Calculated properties

KBa2SrPOTe (Imm2, No. 44), element: Ba | r2SCAN+rVV10, harmonic | single-axis r.m.s. atomic displacement √⟨u²⟩ of Ba at T = 298 K (r2SCAN with van der Waals correction) 0.152 Å
Ba2PI (R-3m, No. 166), element: Ba | r2SCAN+rVV10, harmonic | single-axis r.m.s. atomic displacement √⟨u²⟩ of Ba at T = 298 K (r2SCAN with van der Waals correction) 0.114 Å